Calculated properties

1. HfRhPtZn (I-4m2), Ga substituting for Pt, 1 in 8: r2SCAN mean density of states in a window of roughly ±0.4 eV centred on EF 0.349 states/eV per atom
2. Sc5As4Se (Immm): HSE06 mean density of states in a window of roughly ±0.4 eV centred on EF 0.179 states/eV per atom
3. Ta4ScV7 intermetallic (C2221), middle pair: PBEsol (remark: doubtful: the average over energy may be far from the value at the Fermi level itself, and can even change the other way) mean density of states in a window of roughly ±0.4 eV centred on EF 1.271 states/eV per atom
4. BaGa3Al4 (P4/mmm): r2SCAN mean density of states in a window of roughly ±0.4 eV centred on EF 0.209 states/eV per atom